Calculations on thermal ALD of TiN on N/Ti-terminated TiN(100) using TiF₄ and then (CH₃)₂NNH₂ (doses: 10 Pa for 2 s then 100 Pa for 10 s, with 5 s purges) with a mean-field microkinetic model on rev-vdW-DF2 (worse than guessing on published processes) (remark: this model missed its lab check; the model lacks some of a nitride's states, so a lack of growth may be false; no growth of TiN; that may be false, as this functional puts deposition too far uphill) yield a net N atom uptake per ALD cycle at 400 °C of 0.00 atoms/nm² and a net Ti atom uptake per ALD cycle at 400 °C of 0.00 atoms/nm².
With r²SCAN+rVV10, we obtain for the reaction O-Fe(C5H5)* + HCOOH → O-Fe(O2CH)* + CpH (co-reactant's ligand exchange; following O-H* + FeCp2 → O-Fe(C5H5)* + CpH; the grafted Fe is bonded to one O and one OH of the surface) on α-cristobalite SiO₂(101) with 4.9 Q3 silanols (single Si-OH) per nm² (1.63 nm² cell) a Fe-O bond length of the newly formed bond in the product of 2.19 angstrom.
Calculations on the O atom (of those within 4 Å) whose 1s level changes most at interstitial H (charge -1) in amorphous In-Ga-Zn oxide (In:Ga:Zn = 2:1:2) with LAK on r²SCAN geometries (remark: such values missed their lab check; a learned potential made the glass; some sites aren't minima in HSE06; some sites include a lasting rearrangement of the glass; most sites probably have a lower form) yield an average absolute quadrupolar coupling constant C_Q of O-17, 5 sites bonded to 1 In, 1 Ga and 1 Zn of 4.00 MHz and a 4-site mean of the magnitude of C_Q = eQV_zz/h for O-17 bound to 1 In and 3 Zn of 2.93 MHz.
Calculations on V_Be-mediated Zn_Be diffusion in wurtzite BeO (P6₃mc) (path: the lowest for long-range travel within one plane, charge -2) with r2SCAN (remark: a rival form or path lies close; not checked against measurements) yield a migration volume (positive if pressure raises the barrier) of -0.1 Å^3, a slope of migration energy vs. tensile biaxial strain in the (001) plane of -9 meV/%, a lowest (signed) strain coefficient of the migration energy among orientations, under uniaxial tension along [100] of -46 meV/% and a maximum strain derivative of the migration barrier over orientations, uniaxial stress along [100] (tensile strain positive) of 64 meV/%.